Relaxed structures from a DFT study of Nb on Al's site in GaAl7N8 (Cm)

They can include metastable forms and reference structures, such as a clean host or a free molecule. Learned potentials proposed many of the starting structures, and made any amorphous part.

A periodic cell (Al55Ga8N64Nb, atomic moments summing to 1.5 μB), relaxed in r2SCAN:
128
Lattice="-10.0192 -6.2314 0.0014 10.0192 -6.2314 -0.0014 -0.0004 -6.2314 10.7936" pbc="T T T"
N 3.104 -6.231 0
Al 5.012 -6.23 -0.001
N -1.908 -3.12 0.002
Al 0.001 -3.119 0.001
N 0.674 -10.87 0.699
Al 2.543 -10.909 0.838
Al -2.501 -10.901 0.908
Al -7.511 -7.788 0.908
N -4.39 -7.759 0.922
Al -2.502 -7.794 0.905
N 0.608 -7.826 0.926
Al 2.51 -7.785 0.906
N 5.631 -7.753 0.92
Al 7.518 -7.791 0.904
N -4.419 -4.705 0.931
Al -2.517 -4.671 0.91
Al 2.51 -4.677 0.906
N 5.62 -4.705 0.913
N 0.612 -4.641 0.924
N 0.608 -1.588 0.929
Al -4.99 -10.907 2.702
N -1.947 -10.902 2.698
Nb 0.253 -10.898 2.701
N 3.013 -10.908 2.7
Al 4.966 -10.908 2.701
N -6.89 -7.804 2.694
Al -4.999 -7.795 2.698
N -1.907 -7.782 2.701
N 3.132 -7.767 2.691
Al 5.022 -7.779 2.696
N 8.112 -7.806 2.7
Al -0.014 -7.725 2.708
N -1.911 -4.671 2.7
Al -0.009 -4.673 2.698
N 3.126 -4.679 2.695
Al -0.013 -1.625 2.713
Al -2.48 -12.46 3.597
Al 2.518 -12.524 3.625
Al -7.493 -9.36 3.595
Al -2.509 -9.352 3.592
N 5.577 -9.356 3.594
Al 7.489 -9.353 3.593
N -4.416 -9.342 3.602
Al 2.556 -9.288 3.629
N -4.41 -6.223 3.56
Al -2.507 -6.226 3.598
N 0.595 -6.195 3.598
Al 2.499 -6.221 3.589
N 5.64 -6.236 3.565
N 0.631 -3.155 3.562
N 0.642 -12.661 3.71
N 0.686 -9.147 3.671
N -1.906 -12.466 5.408
Al -0.009 -12.501 5.447
N 3.07 -12.467 5.414
Ga 5.013 -12.462 5.409
N -6.914 -9.347 5.4
Al -5.006 -9.347 5.397
N -1.962 -9.346 5.401
Ga -0.02 -9.318 5.446
N 3.125 -9.345 5.419
Al 5.022 -9.348 5.409
N 8.057 -9.349 5.391
N -1.908 -6.232 5.396
Al 0.005 -6.227 5.396
N 3.05 -6.233 5.393
Ga 5.005 -6.232 5.393
Ga -0.002 -3.119 5.394
Al -2.507 -14.019 6.304
N 0.617 -14.011 6.348
Al 2.507 -14.029 6.311
Al -7.515 -10.903 6.303
N -4.4 -10.873 6.321
Al -2.508 -10.91 6.302
N 0.613 -10.941 6.315
Al 2.51 -10.903 6.303
N 5.633 -10.872 6.325
Al 7.524 -10.909 6.307
N -4.395 -7.823 6.322
Al -2.506 -7.785 6.304
Al 2.507 -7.789 6.31
N 5.624 -7.82 6.32
N 0.616 -7.739 6.342
N 0.612 -4.706 6.319
Al -5.007 -14.022 8.098
N -1.903 -14.016 8.099
Al -0.005 -14.017 8.101
N 3.118 -14.02 8.099
Al -10.012 -10.906 8.097
N -6.909 -10.901 8.099
Al -5.009 -10.903 8.098
N -1.896 -10.909 8.096
Al 0.002 -10.907 8.099
N 3.108 -10.901 8.098
Al 5.009 -10.903 8.099
N 8.124 -10.909 8.1
Al -5.006 -7.792 8.098
N -1.901 -7.786 8.098
Al -0.003 -7.787 8.099
N 3.116 -7.798 8.098
N 0.631 -6.243 8.932
Al -2.495 -15.579 8.991
N 0.596 -15.564 8.963
Al 2.497 -15.572 8.981
Al -7.496 -12.47 8.986
N -4.416 -12.462 8.992
Al -2.515 -12.461 8.987
N 0.622 -12.462 8.959
Al 2.521 -12.462 8.994
N 5.598 -12.463 8.991
Al 7.499 -12.462 8.986
N -4.38 -9.349 8.955
Al -2.487 -9.348 8.991
N 0.587 -9.347 8.995
Al 2.494 -9.348 8.99
N 5.63 -9.347 8.955
Al -0.01 -15.551 10.737
Ga -0.021 -6.26 10.742
N -1.906 -15.574 10.788
N 3.073 -15.561 10.778
Ga 5.016 -15.567 10.785
N -6.894 -12.481 10.784
Al -4.997 -12.472 10.79
N -1.964 -12.46 10.791
Ga -0.008 -12.458 10.792
N 8.056 -12.466 10.784
N 3.048 -9.347 10.79
Ga 5.003 -9.348 10.791

A periodic cell (Al55Ga8N64Nb, charge +1, atomic moments summing to 0.8 μB), relaxed in r2SCAN:
128
Lattice="-10.0192 -6.2314 0.0014 10.0192 -6.2314 -0.0014 -0.0004 -6.2314 10.7936" pbc="T T T"
N -1.902 -9.349 0.005
N 3.105 -6.227 -0.001
N 8.071 -6.23 -0.002
N -1.907 -3.117 0.002
Al 2.567 -10.906 0.85
N 0.67 -10.847 0.794
Al -2.513 -10.906 0.892
Al -7.506 -7.791 0.904
N -4.395 -7.76 0.923
Al -2.508 -7.791 0.903
N 0.61 -7.815 0.917
Al 2.511 -7.778 0.9
N 5.629 -7.751 0.92
Al 7.515 -7.794 0.902
N -4.418 -4.704 0.929
Al -2.515 -4.67 0.907
Al 2.506 -4.676 0.904
N 5.622 -4.705 0.922
N 0.61 -4.637 0.922
N 0.613 -1.584 0.927
N -1.925 -10.914 2.714
Nb 0.143 -10.927 2.731
N 3.029 -10.912 2.703
Al 4.985 -10.91 2.701
N -6.902 -7.803 2.698
Al -5.003 -7.795 2.697
N -1.906 -7.793 2.701
N 3.122 -7.77 2.691
Al 5.016 -7.782 2.693
N 8.114 -7.804 2.702
Al -0.016 -7.713 2.685
N -1.914 -4.673 2.701
Al -0.011 -4.674 2.697
N 3.116 -4.678 2.695
Al 5.012 -4.676 2.701
Al -0.016 -1.646 2.693
Al -2.513 -12.492 3.618
Al 2.551 -12.515 3.62
Al -7.497 -9.363 3.6
N 5.576 -9.354 3.594
Al 7.487 -9.359 3.597
N -4.418 -9.347 3.6
Al -2.528 -9.334 3.61
Al 2.578 -9.298 3.62
N 0.672 -9.208 3.599
N -4.41 -6.228 3.562
Al -2.507 -6.229 3.6
N 0.593 -6.205 3.597
Al 2.497 -6.221 3.591
N 5.631 -6.234 3.563
N 0.627 -3.147 3.566
N 0.614 -12.605 3.667
N -1.901 -12.47 5.407
N 3.058 -12.47 5.408
Ga 5.013 -12.466 5.41
N -6.913 -9.35 5.399
N 8.055 -9.351 5.393
Al -5.009 -9.349 5.401
N -1.949 -9.348 5.398
Ga -0.011 -9.322 5.445
N 3.115 -9.346 5.411
Al 5.02 -9.348 5.409
N -1.908 -6.233 5.397
Al 0.001 -6.225 5.395
N 3.05 -6.232 5.392
Ga 5.001 -6.231 5.401
Ga -0.007 -3.128 5.399
Al -0.009 -12.499 5.468
Al -2.51 -14.027 6.311
N 0.618 -14.011 6.338
Al 2.511 -14.035 6.313
Al -7.514 -10.904 6.305
N -4.396 -10.873 6.319
Al -2.508 -10.91 6.308
N 0.617 -10.939 6.307
Al 2.517 -10.903 6.307
N 5.625 -10.874 6.324
Al 7.517 -10.911 6.309
N -4.394 -7.826 6.321
Al -2.505 -7.783 6.308
Al 2.513 -7.786 6.309
N 5.622 -7.821 6.32
N 0.618 -7.745 6.327
N 0.612 -4.71 6.321
Al -5.007 -14.022 8.1
N -1.901 -14.019 8.101
Al -0.003 -14.018 8.102
N 3.117 -14.021 8.098
Al -10.015 -10.905 8.096
N -6.906 -10.9 8.098
Al -5.006 -10.902 8.098
N -1.895 -10.909 8.095
Al 0.002 -10.904 8.1
N 3.109 -10.901 8.097
Al 5.01 -10.904 8.101
N 8.124 -10.909 8.101
Al -5.005 -7.792 8.1
N -1.896 -7.784 8.098
Al 0.002 -7.786 8.099
N 3.114 -7.796 8.097
N 0.634 -6.233 8.946
Al -2.496 -15.581 8.992
N 0.597 -15.57 8.974
Al 2.501 -15.573 8.98
Al -7.489 -12.466 8.985
N -4.417 -12.462 8.992
Al -2.516 -12.462 8.987
N 0.624 -12.46 8.952
Al 2.523 -12.461 8.993
N 5.602 -12.463 8.994
Al 7.502 -12.463 8.986
N -4.379 -9.348 8.955
Al -2.486 -9.348 8.99
N 0.59 -9.346 8.991
Al 2.497 -9.348 8.989
N 5.631 -9.347 8.957
Al -0.008 -15.536 10.742
N 3.066 -15.563 10.78
Ga 5.017 -15.567 10.783
N -6.901 -12.476 10.788
Al -4.996 -12.469 10.789
N -1.965 -12.461 10.791
Al 5.009 -12.461 10.792
Ga -0.011 -12.448 10.783
Al 0 -9.35 10.789
N 3.048 -9.348 10.79
Ga 5.001 -9.347 10.79
Ga -0.01 -6.257 10.751

A periodic cell (Al55Ga8N64Nb, charge -1, atomic moments summing to 2 μB), relaxed in r2SCAN:
128
Lattice="-10.0192 -6.2314 0.0014 10.0192 -6.2314 -0.0014 -0.0004 -6.2314 10.7936" pbc="T T T"
N -1.898 -9.35 0.003
Al -4.989 -6.242 0
Ga -0.005 -6.224 0.002
N 3.102 -6.232 -0.001
Al 5.01 -6.231 -0.001
N -1.905 -3.122 0.003
Ga -0.033 -12.46 0.094
N 0.744 -10.801 0.68
Al -2.521 -10.918 0.908
Al 2.568 -10.897 0.856
Al -7.503 -7.792 0.908
N -4.382 -7.762 0.927
Al -2.493 -7.801 0.913
N 0.61 -7.806 0.923
Al 2.509 -7.786 0.907
N 5.624 -7.752 0.928
Al 7.514 -7.789 0.91
N -4.406 -4.705 0.93
Al -2.509 -4.671 0.912
Al 2.514 -4.674 0.908
N 5.599 -4.704 0.909
N 0.615 -4.649 0.923
N 0.645 -1.645 0.904
Nb 0.013 -11.065 2.62
Al -0.018 -13.984 2.677
Al -4.987 -10.906 2.708
N -2.117 -10.877 2.723
N 3.065 -10.917 2.702
Al 4.985 -10.908 2.707
N -6.885 -7.797 2.696
Al -5.005 -7.789 2.703
N -1.905 -7.782 2.708
Al 0.002 -7.755 2.716
N 3.117 -7.779 2.695
Al 5.006 -7.791 2.703
N 8.084 -7.821 2.706
N -1.909 -4.674 2.702
Al -0.006 -4.659 2.7
N 3.118 -4.675 2.702
N 0.611 -3.122 3.547
Al -2.513 -12.477 3.593
Al 2.54 -12.505 3.634
N 5.583 -9.359 3.602
Al 7.493 -9.358 3.599
Al -7.514 -9.345 3.594
N -4.446 -9.328 3.617
Al -2.546 -9.323 3.614
Al 2.512 -9.322 3.613
N 0.665 -9.196 3.641
N -4.394 -6.225 3.565
Al -2.494 -6.227 3.601
N 0.589 -6.194 3.602
Al 2.494 -6.226 3.593
N 5.605 -6.25 3.578
N 0.703 -12.662 3.777
N -1.904 -12.465 5.405
N 3.092 -12.464 5.43
Ga 5.027 -12.46 5.415
N -6.925 -9.346 5.406
Al -5.021 -9.343 5.406
N -1.963 -9.342 5.408
Ga -0.004 -9.325 5.412
N 3.117 -9.346 5.414
Al 5.014 -9.348 5.407
N 8.058 -9.348 5.397
N -1.906 -6.231 5.402
Al 0.007 -6.227 5.405
N 3.037 -6.232 5.404
Ga 4.988 -6.235 5.402
Ga 0.002 -3.111 5.384
Al 0.006 -12.494 5.462
Al -2.506 -14.019 6.303
Al 2.504 -14.024 6.314
Al -7.527 -10.901 6.311
N -4.406 -10.873 6.324
Al -2.509 -10.908 6.298
N 0.616 -10.935 6.33
Al 2.51 -10.901 6.305
N 5.638 -10.866 6.329
Al 7.53 -10.905 6.311
N -4.39 -7.826 6.328
Al -2.498 -7.787 6.311
Al 2.495 -7.793 6.312
N 5.621 -7.82 6.325
N 0.604 -4.702 6.33
N 0.617 -14.012 6.36
N 0.608 -7.739 6.352
N -1.903 -14.018 8.101
Al -0.004 -14.017 8.103
N 3.117 -14.022 8.102
Al -10.013 -10.919 8.121
N -6.914 -10.906 8.106
Al -5.014 -10.906 8.103
N -1.899 -10.911 8.095
Al 0.001 -10.902 8.098
N 3.111 -10.898 8.101
Al 5.01 -10.9 8.101
N 8.121 -10.909 8.102
Al -5.007 -7.792 8.1
N -1.904 -7.788 8.101
Al -0.003 -7.777 8.12
N 3.109 -7.792 8.105
Al 5.006 -7.79 8.101
Al -2.489 -15.583 8.997
N 0.596 -15.557 8.96
Al 2.496 -15.574 8.989
Al -7.524 -12.467 9.011
N -4.411 -12.463 8.993
Al -2.512 -12.462 8.988
N 0.621 -12.458 8.958
Al 2.521 -12.461 8.995
N 5.592 -12.463 8.987
Al 7.5 -12.465 8.986
N -4.377 -9.35 8.953
N 0.587 -9.352 8.992
Al -2.484 -9.348 8.992
Al 2.491 -9.347 8.994
N 5.636 -9.344 8.956
N 0.608 -6.245 8.982
Al 0.01 -15.536 10.742
N 3.095 -15.551 10.775
Ga 5.026 -15.563 10.787
N -6.878 -12.48 10.793
N -1.964 -12.463 10.792
N 8.02 -12.474 10.772
Al 0.008 -9.36 10.791
N 3.061 -9.35 10.786
Ga 5.004 -9.349 10.792

A periodic cell (Al55Ga8N64Nb, charge -1, atomic moments summing to 2 μB), relaxed in r2SCAN:
128
Lattice="-10.0192 -6.2314 0.0014 10.0192 -6.2314 -0.0014 -0.0004 -6.2314 10.7936" pbc="T T T"
N -1.907 -3.116 0.003
Al 0.003 -3.119 0.002
Al -0.013 -9.342 0.051
N 0.737 -10.926 0.636
Al 2.564 -10.918 0.843
Al -2.509 -10.891 0.911
Al -7.51 -7.789 0.906
N -4.394 -7.762 0.922
Al -2.503 -7.797 0.908
N 0.642 -7.773 0.894
Al 2.519 -7.779 0.901
Al 7.525 -7.786 0.91
N 5.637 -7.749 0.919
N -4.408 -4.706 0.926
Al -2.51 -4.671 0.909
Al 2.513 -4.678 0.911
N 5.607 -4.705 0.907
N 0.616 -4.632 0.919
N 0.612 -1.602 0.927
Nb 0.088 -10.758 2.617
Al -4.985 -10.909 2.704
N -2.071 -10.924 2.718
N 3.048 -10.905 2.697
Al 4.981 -10.908 2.7
N -6.901 -7.795 2.693
Al -5.009 -7.789 2.7
N -1.928 -7.774 2.704
Al -0.015 -7.832 2.671
N 3.138 -7.773 2.687
Al 5.02 -7.785 2.696
N 8.114 -7.809 2.705
N -1.907 -4.669 2.697
Al -0.003 -4.689 2.695
N 3.123 -4.681 2.7
Al -0.001 -1.598 2.718
Al -2.505 -12.481 3.611
Al 2.479 -12.497 3.61
Al -7.499 -9.355 3.593
N 5.587 -9.355 3.597
Al 7.497 -9.357 3.592
N -4.437 -9.336 3.61
Al -2.524 -9.344 3.586
Al 2.572 -9.302 3.634
N -4.405 -6.223 3.561
Al -2.502 -6.224 3.596
N 0.58 -6.227 3.579
Al 2.482 -6.235 3.582
N 5.618 -6.247 3.575
N 0.625 -3.156 3.558
N 0.626 -12.634 3.695
N 0.741 -9.129 3.747
N -1.909 -12.468 5.412
Al 0 -12.493 5.42
N 3.061 -12.464 5.407
Ga 5.005 -12.462 5.401
N 3.145 -9.351 5.431
N -6.923 -9.349 5.402
Al -5.017 -9.346 5.4
N -1.962 -9.348 5.398
Al 5.034 -9.35 5.413
N 8.058 -9.348 5.392
N -1.906 -6.235 5.396
Al 0.008 -6.239 5.382
N 3.036 -6.235 5.393
Ga 4.989 -6.236 5.398
Ga 0.001 -3.118 5.392
Ga -0.008 -9.326 5.459
Al -2.501 -14.018 6.307
Al 2.497 -14.026 6.306
Al -7.525 -10.904 6.305
N -4.406 -10.874 6.321
Al -2.511 -10.91 6.299
N 0.614 -10.948 6.33
Al 2.508 -10.904 6.305
N 5.637 -10.879 6.327
Al 7.529 -10.913 6.303
N -4.398 -7.823 6.322
Al -2.507 -7.788 6.301
Al 2.505 -7.795 6.308
N 5.629 -7.818 6.324
N 0.605 -4.71 6.32
N 0.609 -14.007 6.351
N 0.617 -7.737 6.353
Al 0.008 -17.132 8.108
N -1.904 -14.014 8.098
Al -0.004 -14.023 8.114
N 3.112 -14.026 8.097
N -6.916 -10.9 8.102
Al -5.016 -10.902 8.099
N -1.9 -10.908 8.094
Al 0 -10.909 8.1
N 3.112 -10.904 8.1
Al 5.011 -10.904 8.098
N 8.123 -10.912 8.097
Al -5.011 -7.792 8.099
N -1.904 -7.787 8.097
Al -0.005 -7.791 8.098
N 3.118 -7.797 8.096
Al 5.012 -7.793 8.097
N 5.631 -9.348 8.95
N 0.633 -6.252 8.918
Al -2.491 -15.578 8.987
N 0.581 -15.562 8.994
Al 2.478 -15.573 8.997
Al -7.497 -12.471 8.99
N -4.411 -12.461 8.986
Al -2.511 -12.462 8.988
N 0.625 -12.456 8.95
Al 2.521 -12.466 8.993
N 5.603 -12.465 8.989
Al 7.506 -12.462 8.988
N -4.377 -9.349 8.95
Al -2.485 -9.348 8.992
N 0.591 -9.35 8.994
Al 2.498 -9.348 8.989
Ga -0.003 -6.276 10.737
N -1.93 -15.571 10.777
N 3.087 -15.56 10.781
N -6.874 -12.492 10.779
Al -4.987 -12.475 10.787
N -1.964 -12.459 10.791
N 3.114 -12.455 10.788
Al 5.013 -12.46 10.789
N 8.063 -12.461 10.787
Ga -0.001 -12.446 10.783
N 3.047 -9.35 10.788
Ga -4.997 -9.335 10.786
Ga 5.001 -9.348 10.786

A periodic cell (Al27Ga4N32Nb, charge -1, atomic moments summing to 2 μB), relaxed in r2SCAN with forces of up to 0.42 eV/Å left:
64
Lattice="-5.0094 -6.2314 -5.3961 5.0094 -6.2314 5.3961 -5.0098 -6.2314 5.3975" pbc="T T T"
Al -5.001 -7.749 -2.682
N -4.378 -9.336 -1.847
Al -2.487 -9.324 -1.807
Al -2.444 -6.218 -1.786
Al -2.43 -3.102 -1.791
N -4.277 -6.356 -1.698
Ga 0.005 -12.427 0.033
N -6.949 -9.313 -0.004
Ga -5.016 -9.304 -0.019
N -1.899 -9.332 0
Al -4.989 -6.224 0.007
N -1.933 -6.216 0.039
Ga -0.003 -6.221 0.025
N -1.892 -3.105 0.036
Al -0.005 -3.09 0.037
Al -2.585 -10.89 0.844
N 0.726 -10.837 0.807
Al -7.452 -10.889 0.919
N -4.459 -10.916 0.87
Al -2.498 -7.78 0.919
N 0.617 -7.808 0.93
Al -2.503 -4.656 0.919
N 0.621 -4.625 0.929
N 0.621 -1.573 0.933
N -4.383 -7.754 0.953
N -6.884 -14.016 2.698
Al -5.006 -14.017 2.699
N -1.908 -14.03 2.71
N -6.843 -10.894 2.714
Al -4.922 -10.894 2.708
N -2.37 -10.856 2.7
Nb -0.351 -10.94 2.729
Al -5.017 -7.752 2.713
N -1.889 -7.777 2.718
Al 0.026 -7.768 2.715
N -1.894 -4.66 2.713
Al 0.004 -4.649 2.705
N -4.412 -15.567 3.581
Al -2.514 -15.575 3.602
N -4.422 -12.492 3.594
Al -2.536 -12.489 3.623
N -4.482 -9.288 3.639
Al -2.603 -9.267 3.641
N 0.735 -9.22 3.615
N -4.381 -6.213 3.566
Al -2.49 -6.211 3.61
N 0.597 -6.196 3.59
Al 2.497 -6.22 3.582
Al -4.982 -15.563 5.387
N -1.908 -12.455 5.419
N -1.96 -9.323 5.411
Ga 0.012 -9.337 5.381
N -1.891 -6.233 5.399
Al -0.002 -6.231 5.385
N 3.041 -6.221 5.382
Al -2.5 -14.009 6.315
Al -2.497 -10.892 6.305
N 0.615 -10.923 6.335
Al -2.499 -7.763 6.32
Al 2.504 -7.777 6.309
N 0.617 -7.735 6.328
N -1.884 -13.988 8.093
N -1.895 -10.891 8.1
Al 0.004 -10.896 8.106

A periodic cell (Al27Ga4N32Nb, charge +2), relaxed in HSE06 with forces of up to 0.30 eV/Å left:
64
Lattice="-5.0094 -6.2314 -5.3961 5.0094 -6.2314 5.3961 -5.0098 -6.2314 5.3975" pbc="T T T"
Al -5.021 -7.856 -2.712
Al -7.52 -9.354 -1.811
N -4.379 -9.356 -1.83
Al -2.484 -9.355 -1.81
N -4.4 -6.272 -1.778
Al -2.44 -6.262 -1.786
Al -2.415 -3.084 -1.78
N -6.965 -9.342 -0.008
Ga -5.015 -9.343 -0.006
N -1.899 -9.348 0.002
N -1.953 -6.236 0.007
Ga -0.003 -6.22 0.01
N -1.899 -3.112 0.012
Al 0.006 -3.126 0.012
Al -5.02 -6.25 0.068
Al -2.539 -10.898 0.847
Al -7.439 -10.91 0.87
N -4.413 -10.934 0.925
N 0.626 -10.875 0.872
N -4.392 -7.773 0.925
Al -2.502 -7.796 0.907
N 0.611 -7.823 0.922
Al -2.495 -4.67 0.909
N 0.615 -4.645 0.925
N 0.613 -1.583 0.921
N -6.904 -14.024 2.7
Al -5.005 -14.018 2.695
N -1.897 -14.019 2.702
N -6.96 -10.907 2.703
Al -5.019 -10.906 2.702
N -1.887 -10.9 2.699
Nb 0.053 -10.901 2.701
Al -5.006 -7.789 2.694
N -1.897 -7.798 2.703
Al -0.011 -7.723 2.684
N -1.897 -4.669 2.699
Al 0.001 -4.671 2.703
N -4.38 -6.233 3.547
N -4.412 -15.575 3.579
N -4.4 -12.459 3.563
Al -2.524 -12.51 3.626
N -4.433 -9.35 3.6
Al -2.549 -9.299 3.619
N 0.639 -9.304 3.583
Al -2.484 -6.223 3.589
N 0.597 -6.221 3.601
Al 2.497 -6.223 3.582
Al -5.018 -15.529 5.345
Ga -5.034 -6.291 5.338
N -1.903 -12.463 5.398
N -1.958 -9.346 5.394
N -1.902 -6.238 5.392
Al 0.004 -6.234 5.393
N 3.055 -6.228 5.395
Ga -0.026 -9.33 5.472
Al -2.502 -14.022 6.304
Al -2.507 -10.909 6.309
N 0.614 -10.934 6.307
Al -2.5 -7.78 6.306
Al 2.507 -7.792 6.302
N 0.618 -7.75 6.318
N -1.897 -14.01 8.095
N -1.894 -10.91 8.095
Al 0.002 -10.906 8.096

A periodic cell (Al27Ga4N32Nb, charge +1, net moment 1 μB), relaxed in HSE06:
64
Lattice="-5.0094 -6.2314 -5.3961 5.0094 -6.2314 5.3961 -5.0098 -6.2314 5.3975" pbc="T T T"
Al -5.026 -7.866 -2.709
N -4.38 -9.372 -1.835
Al -2.487 -9.359 -1.808
Al -2.462 -6.278 -1.777
Al -2.434 -3.07 -1.775
N -4.4 -6.364 -1.735
N -1.909 -9.351 0.001
N -6.953 -9.335 -0.013
Ga -5.008 -9.347 -0.007
N -1.95 -6.236 0.013
Ga -0.002 -6.223 0.005
N -1.894 -3.111 0.018
Al 0.009 -3.117 0.011
Al -5.022 -6.266 0.067
N 0.657 -10.854 0.799
Al -7.464 -10.907 0.856
N -4.417 -10.934 0.926
Al -2.52 -10.905 0.894
N -4.39 -7.782 0.937
Al -2.502 -7.801 0.911
N 0.607 -7.818 0.915
Al -2.5 -4.67 0.905
N 0.615 -4.642 0.921
N 0.61 -1.575 0.919
N -6.903 -14.029 2.697
Al -5.005 -14.015 2.692
N -1.905 -14.024 2.702
N -6.99 -10.91 2.706
Al -5.029 -10.907 2.703
N -1.932 -10.909 2.712
Nb 0.14 -10.921 2.739
Al -5.002 -7.789 2.702
N -1.905 -7.799 2.704
Al -0.015 -7.721 2.685
N -1.903 -4.671 2.698
Al -0.002 -4.672 2.697
N -4.381 -6.231 3.543
N -4.416 -15.57 3.569
Al -2.516 -15.582 3.586
N -4.41 -12.459 3.562
Al -2.519 -12.484 3.613
N -4.439 -9.351 3.602
Al -2.535 -9.336 3.608
N 0.667 -9.214 3.598
Al -2.488 -6.23 3.59
N 0.597 -6.207 3.595
Al 2.498 -6.22 3.584
Al -5.021 -15.544 5.348
N -1.909 -12.467 5.404
N -1.958 -9.344 5.397
Ga -0.019 -9.321 5.44
N -1.893 -6.241 5.389
Al 0.01 -6.229 5.39
N 3.052 -6.227 5.392
Al -2.506 -14.023 6.304
Al -2.503 -10.909 6.305
N 0.61 -10.934 6.296
Al -2.503 -7.78 6.302
Al 2.508 -7.786 6.304
N 0.618 -7.745 6.319
N -1.887 -14.002 8.093
N -1.89 -10.908 8.091
Al 0.005 -10.904 8.089
Ga -0.018 -12.483 10.748

A periodic cell (Al27Ga4N32Nb, net moment 2 μB), relaxed in HSE06:
64
Lattice="-5.0094 -6.2314 -5.3961 5.0094 -6.2314 5.3961 -5.0098 -6.2314 5.3975" pbc="T T T"
Al -5.023 -7.844 -2.687
N -4.382 -9.381 -1.842
Al -2.491 -9.357 -1.812
Al -2.49 -6.289 -1.768
Al -2.454 -3.059 -1.764
N -4.369 -6.421 -1.686
N -6.947 -9.332 -0.016
Ga -5.003 -9.345 -0.011
N -1.916 -9.347 -0.008
N -1.939 -6.236 0.022
Ga 0.002 -6.23 0.01
N -1.886 -3.112 0.028
Al 0.013 -3.116 0.017
Al -5.023 -6.273 0.051
Al -7.481 -10.908 0.84
N -4.424 -10.933 0.925
Al -2.515 -10.901 0.913
N -4.389 -7.788 0.946
Al -2.502 -7.801 0.913
N 0.605 -7.832 0.924
Al -2.507 -4.671 0.903
N 0.616 -4.645 0.924
N 0.605 -1.573 0.926
N -6.897 -14.031 2.693
Al -5.005 -14.006 2.696
N -1.907 -14.022 2.704
N -7.011 -10.908 2.704
Al -5.035 -10.908 2.706
N -1.959 -10.901 2.7
Nb 0.254 -10.897 2.702
Al -5.003 -7.798 2.701
N -1.905 -7.797 2.705
Al -0.014 -7.736 2.706
N -1.91 -4.67 2.7
Al -0.009 -4.672 2.695
N -4.383 -6.243 3.528
N -4.417 -15.564 3.557
Al -2.519 -15.574 3.585
N -4.41 -12.459 3.571
Al -2.496 -12.454 3.595
N -4.445 -9.351 3.609
Al -2.523 -9.357 3.591
Al -2.493 -6.235 3.589
N 0.593 -6.198 3.59
Al 2.492 -6.221 3.581
N 0.683 -9.155 3.672
Al -5.025 -15.555 5.339
N -1.916 -12.468 5.406
N -1.972 -9.343 5.4
Ga -0.028 -9.313 5.443
N -1.887 -6.246 5.384
Al 0.014 -6.23 5.39
N 3.038 -6.231 5.386
N -4.345 -17.104 6.097
Al -2.508 -14.026 6.303
Al -2.502 -10.909 6.303
N 0.605 -10.936 6.299
Al -2.509 -7.777 6.304
Al 2.505 -7.785 6.309
N 0.618 -7.735 6.335
N -1.885 -14 8.09
N -1.89 -10.909 8.092
Al 0.007 -10.907 8.088
Ga -0.029 -12.486 10.737

A periodic cell (Al27Ga4N32Nb, charge -1, net moment 3 μB), relaxed in HSE06:
64
Lattice="-5.0094 -6.2314 -5.3961 5.0094 -6.2314 5.3961 -5.0098 -6.2314 5.3975" pbc="T T T"
Al -5.028 -7.749 -2.72
N -4.399 -9.354 -1.863
Al -2.511 -9.345 -1.817
Al -2.489 -6.273 -1.761
N -4.331 -6.429 -1.614
N -6.933 -9.313 -0.023
Ga -4.999 -9.321 -0.029
N -1.921 -9.345 -0.007
N -1.937 -6.232 0.038
Ga -0.003 -6.226 0.016
N -1.908 -3.12 0.022
Al -0.009 -3.129 0.012
Ga -0.042 -12.462 0.071
Al -5.015 -6.268 0.076
Al -7.454 -10.895 0.841
N -4.442 -10.928 0.9
Al -2.534 -10.909 0.906
Al -2.508 -7.799 0.924
N 0.602 -7.818 0.922
Al -2.519 -4.671 0.914
N 0.612 -4.647 0.923
N 0.634 -1.635 0.901
N -4.392 -7.787 0.976
Nb 0.065 -11.039 2.594
N -6.9 -14.025 2.696
Al -5.014 -14.006 2.682
N -1.931 -14.032 2.698
N -6.978 -10.917 2.698
Al -5.02 -10.906 2.695
N -2.087 -10.881 2.714
Al -5.026 -7.793 2.73
N -1.915 -7.79 2.716
Al -0.014 -7.763 2.714
N -1.921 -4.671 2.707
Al -0.018 -4.661 2.694
Al -2.525 -15.574 3.587
N -4.425 -15.548 3.551
N -4.427 -12.466 3.573
Al -2.514 -12.465 3.588
N -4.467 -9.352 3.615
Al -2.555 -9.336 3.606
Al 2.51 -9.323 3.615
N 0.659 -9.2 3.65
N -4.412 -6.247 3.567
Al -2.522 -6.231 3.605
N 0.581 -6.199 3.576
Al 2.48 -6.229 3.574
Al -5.02 -15.531 5.328
N -1.917 -12.464 5.403
N -1.963 -9.349 5.4
Ga -0.016 -9.334 5.416
N -1.887 -6.25 5.386
Al 0.008 -6.233 5.375
N 3 -6.235 5.37
N -4.277 -17.035 6.04
Al -2.511 -14.022 6.301
Al -2.506 -10.906 6.301
N 0.598 -10.937 6.334
Al -2.502 -7.786 6.302
Al 2.488 -7.786 6.301
N 0.603 -7.736 6.323
N -1.907 -14.013 8.089
N -1.905 -10.906 8.095
Al -0.004 -10.91 8.12
